Computed values

4H-SZn, -1% [0001] uniaxial strain / DFT-PBEsol / energy relative to the unstrained cell: 0.808 meV/atom / uniaxial stress, positive in tension: -1.212 GPa
Ba$_{2}$HfOS$_{3}$ (space group Immm), biaxially strained by -1% in the (001) plane / DFT-PBEsol / energy relative to the unstrained cell: 3.260 meV/atom / mean in-plane stress, positive in tension: -2.181 GPa
ordered Rb0.5K0.5ClF6 (space group No. 148), -1% equibiaxial strain in (11-20) / DFT (r2SCAN) / energy relative to the unstrained cell: 1.005 meV/atom / mean in-plane stress, positive in tension: -0.515 GPa
Co$_{3}$Ir$_{3}$Mo$_{2}$ (space group Pm), uniaxial [100] strain of +1.5%, laterally clamped / PET-OMat-S (machine-learned potential) / energy relative to the unstrained cell: 4.210 meV/atom / uniaxial stress, positive in tension: 6.567 GPa
Mn$_{3}$TiV$_{6}$Zr$_{2}$ (space group Immm), -0.5% [001] uniaxial strain / MACE-MPA-0 (machine-learned potential) / energy relative to the unstrained cell: 0.209 meV/atom / uniaxial stress, positive in tension: -0.964 GPa
Rh (space group Fm$\bar{3}$m), +1.2% [111] uniaxial strain / MEAM (force field) / energy relative to the unstrained cell: 2.839 meV/atom / uniaxial stress, positive in tension: 5.498 GPa
GeSeSnTe (space group R3m), (10$\bar{1}$0) plane strained biaxially by +2%, remaining dimensions unchanged / DFT (r2SCAN) / energy relative to the unstrained cell: 4.736 meV/atom / mean in-plane stress, positive in tension: 1.362 GPa
HfTiSi4 (space group F222), +1.2% biaxial strain in the (001) plane / DFT-PBEsol (remark: doubtful) / energy relative to the unstrained cell: 4.291 meV/atom
As$_{2}$BiInSe$_{2}$Te$_{4}$ (space group Pm), biaxially strained by +3% in the (001) plane / r2SCAN+rVV10 / energy relative to the unstrained cell: 10.93 meV/atom / mean in-plane stress, positive in tension: 1.897 GPa
Nb$_{4}$W$_{5}$ (space group I4/mmm), +2.4% [110] uniaxial strain / PET-OMAD-S (machine-learned potential) / energy relative to the unstrained cell: 5.692 meV/atom / uniaxial stress, positive in tension: 4.663 GPa
Pb2SnS3 (space group Pmmn), -1% biaxial strain in the (001) plane / PET-OMAD-S (machine-learned potential) / energy relative to the unstrained cell: 2.396 meV/atom / mean in-plane stress, positive in tension: -1.562 GPa
GeSi$_{2}$ (space group P$\bar{3}$m1), biaxially strained by -2.4% in the (0001) plane / DFT (r2SCAN) / energy relative to the unstrained cell: 18.54 meV/atom / mean in-plane stress, positive in tension: -6.022 GPa
Y5ScSb6 (space group C2/m), +0.75% biaxial strain in the (001) plane / PET-OMat-S (machine-learned potential) / energy relative to the unstrained cell: 0.849 meV/atom / mean in-plane stress, positive in tension: 0.618 GPa
Ge$_{2}$PbSi$_{5}$ (space group Pmm2), -1.2% [001] uniaxial strain / DFT (r2SCAN) / energy relative to the unstrained cell: 1.102 meV/atom / uniaxial stress, positive in tension: -1.233 GPa
InIrO$_{6}$Sr$_{2}$ (space group C2/m), biaxially strained by -0.75% in the (001) plane / MACE-MPA-0 (machine-learned potential) / energy relative to the unstrained cell: 0.880 meV/atom / mean in-plane stress, positive in tension: -1.390 GPa
STe$_{5}$Zr$_{4}$ (space group C2/m), biaxially strained by -3% in the (010) plane / PET-OMAD-S (machine-learned potential) / energy relative to the unstrained cell: 17.98 meV/atom / mean in-plane stress, positive in tension: -4.066 GPa
C6H11NO5 (space group P1), +0.5% uniaxial strain along [010] / rVV10 / energy relative to the unstrained cell: 0.026 meV/atom / uniaxial stress, positive in tension: 0.207 GPa
K2HgSiTe4 (space group I-42m), +1.5% uniaxial strain along [001] / DFT-PBEsol / energy relative to the unstrained cell: 1.015 meV/atom / uniaxial stress, positive in tension: 0.695 GPa
In$_{3}$Pd$_{2}$PtTi$_{3}$ (space group P$\bar{6}$2m), +3.6% [0001] uniaxial strain / DFT-PBEsol (remark: doubtful) / energy relative to the unstrained cell: 3.021 meV/atom
AuK$_{3}$Na$_{2}$O$_{2}$Te (space group P$\bar{4}$m2), biaxially strained by +2% in the (001) plane / MACE-MPA-0 (machine-learned potential) / energy relative to the unstrained cell: 3.061 meV/atom / mean in-plane stress, positive in tension: 0.842 GPa
Se$_{3}$TeZr$_{2}$ (space group C2/m), uniaxial [010] strain of +1.5%, laterally clamped / r2SCAN+D3(BJ) / energy relative to the unstrained cell: 1.817 meV/atom / uniaxial stress, positive in tension: 1.508 GPa
AuIn$_{2}$Ti$_{3}$ (space group P4/mmm), biaxially strained by -1.5% in the (001) plane / DFT (r2SCAN) (remark: doubtful) / energy relative to the unstrained cell: 4.617 meV/atom
SrO2 (space group I4/mmm), -1% uniaxial strain along [100] / DFT (LDA) / energy relative to the unstrained cell: 0.653 meV/atom / uniaxial stress, positive in tension: -1.593 GPa
K2NiF4-type Ca2GeO4 (space group I4/mmm), +1% uniaxial strain along [110] / rigid-ion Morse (force field) / energy relative to the unstrained cell: 0.860 meV/atom / uniaxial stress, positive in tension: 2.328 GPa
NaCl-type SeSn, biaxially strained by +2.25% in the (111) plane / DFT-PBEsol / energy relative to the unstrained cell: 6.162 meV/atom / mean in-plane stress, positive in tension: 1.664 GPa
MnTiVO4 (space group Cm), -0.8% biaxial strain in the (010) plane / MACE-MPA-0 (machine-learned potential) / energy relative to the unstrained cell: 1.083 meV/atom / mean in-plane stress, positive in tension: -1.933 GPa
LaPdZn (space group Pnma), +2% uniaxial strain along [001] / SevenNet-l3i5 (machine-learned potential) (remark: doubtful: it relaxed to a cell whose proportions differ from the given one's by over 8%) / energy relative to the unstrained cell: 0.766 meV/atom / uniaxial stress, positive in tension: 0.567 GPa
α-BeO, +5.4% shear deformation between [11$\bar{2}$0] and [1$\bar{1}$00] / Tersoff (force field) / energy relative to the unstrained cell: 12.23 meV/atom / shear stress: 9.741 GPa
Al$_{2}$As$_{2}$GaP (space group Imm2), biaxially strained by -1% in the (100) plane / DFT-PBEsol / energy relative to the unstrained cell: 2.293 meV/atom / mean in-plane stress, positive in tension: -1.622 GPa
GeSe$_{2}$ (space group Fdd2), biaxially strained by -2.4% in the (100) plane / PET-OMat-S+D3(BJ) (machine-learned potential) / energy relative to the unstrained cell: 4.641 meV/atom / mean in-plane stress, positive in tension: -1.145 GPa
LiLa2RuO6 (space group P21/c), +2.4% biaxial strain in the (001) plane, other dimensions held / SevenNet-l3i5 (machine-learned potential) / energy relative to the unstrained cell: 9.467 meV/atom / mean in-plane stress, positive in tension: 4.724 GPa
HgIInTe (space group P3m1), biaxially strained by +0.8% in the (0001) plane / MACE-MPA-0+D3(BJ) (machine-learned potential) / energy relative to the unstrained cell: 0.614 meV/atom / mean in-plane stress, positive in tension: 0.341 GPa